DFT results

## dehydrated a-SiO2 (strained, exposed Si sites, 1.4 free OH nm⁻²), C atom (in C2F3O2; bonded to 2 O and C) of reacted CF3COOH (split into C2F3O2 (on Si) and H (on O)), surface coverage 0.69 nm⁻²
PBEsol ΔSCF on r2SCAN+rVV10 geometries results
remark: its lab check passed, but had no case like this; one small patch, and a learned potential made the glass; the surface is metastable, as it has a lower form; other products may be lower; less sure, as electrons probably drifted into a level that the hole pulls down
core-level C 1s binding energy (from the vacuum level of the adsorbate-free surface, calibrated to one measured line): 295.52 eV